First-principles data

formula; system; method; result
gaseous In(OAc)2; name: bis(acetato)indium; ωB97X-D3(BJ); zero point energy (ZPE) 2.795 eV
gaseous RuOCl4⁻; doublet, anion of: tetrachlorooxoruthenium; ωB97X-D3(BJ); "zero point energy (ZPE) 0.233 eV; min. harmonic vib. freq. 78 cm⁻¹; largest harmonic wavenumber 1076 cm⁻¹"
gaseous HfCl2(OiPr)⁻; singlet, anion of: dichloro(isopropoxo)hafnium; ωB97X-D3(BJ); zero point energy (ZPE) 2.708 eV
gaseous RuOCl3⁻; singlet, anion of: trichlorooxoruthenium; ωB97X-D3(BJ); "zero point energy (ZPE) 0.180 eV; min. harmonic vib. freq. 88 cm⁻¹; largest harmonic wavenumber 1016 cm⁻¹"
gaseous PH2(NMe2)⁺; doublet, cation of: (dimethylamino)phosphine; ωB97X-D3(BJ); zero point energy (ZPE) 2.744 eV
gaseous Bi(OH)3⁺; doublet, cation of: trihydroxobismuth; ωB97X-D3(BJ); "zero point energy (ZPE) 1.064 eV; min. harmonic vib. freq. 153 cm⁻¹; largest harmonic wavenumber 3833 cm⁻¹"
gaseous TeH(iPr)⁻; doublet, in loosely held pieces, anion of: hydrido(isopropyl)tellurium; ωB97X-D3(BJ); zero point energy (ZPE) 2.576 eV
gaseous Al(allyl)3⁺; doublet, rearranged, cation of: tris(allyl)aluminium; ωB97X-D3(BJ); zero point energy (ZPE) 5.731 eV
gaseous SiF3O⁺; triplet, cation of: trifluorosiloxy radical; ωB97X-D3(BJ); "zero point energy (ZPE) 0.303 eV; min. harmonic vib. freq. 165 cm⁻¹; largest harmonic wavenumber 1147 cm⁻¹"
gaseous Si(GeH3)Cl3⁺; doublet, cation of: trichloro(germyl)silane; ωB97X-D3(BJ); "zero point energy (ZPE) 0.790 eV; min. harmonic vib. freq. 65 cm⁻¹; largest harmonic wavenumber 2269 cm⁻¹"
gaseous SnF4(NH3)⁺; doublet, in loosely held pieces, cation of: amminetetrafluorotin; ωB97X-D3(BJ); zero point energy (ZPE) 1.154 eV
gaseous GeMe2(SiH3); name: dimethyl(silyl)germanium; ωB97X-D3(BJ); zero point energy (ZPE) 2.669 eV
gaseous ReO2F2; name: difluorodioxorhenium; ωB97X-D3(BJ); "zero point energy (ZPE) 0.293 eV; min. harmonic vib. freq. 143 cm⁻¹; largest harmonic wavenumber 1109 cm⁻¹"
gaseous TeOF2⁻; doublet, anion of: difluorooxotellurium; ωB97X-D3(BJ); zero point energy (ZPE) 0.141 eV
gaseous TiCl4(CO)⁺; doublet, cation of: carbonyltetrachlorotitanium; ωB97X-D3(BJ); "zero point energy (ZPE) 0.368 eV; min. harmonic vib. freq. 43 cm⁻¹; largest harmonic wavenumber 2357 cm⁻¹"
gaseous AsH2(NHMe); name: (methylamino)arsine; ωB97X-D3(BJ); zero point energy (ZPE) 1.932 eV